[HSE06 hybrid DFT] cubic BN (boron nitride) (F-43m, cubic), C–O defect pair (C_{B}–O_{N}), charge +1, spin 1/2, about C3v symmetry, nucleus: B with 4 N at 1.55 to 1.60 Å, 2.57 Å from the atom with the most spin, mean of 6 alike (remark: in a test radical the isotropic part was over 25% off the all-electron value): smallest-magnitude ¹¹B A-tensor principal component = 3.99 MHz, boron-11 HFC principal value (second largest in magnitude) = 4.70 MHz, largest-magnitude principal value of the ¹¹B hyperfine tensor = 8.51 MHz, core-polarization correction to the ¹¹B Fermi-contact hyperfine coupling = -0.70 MHz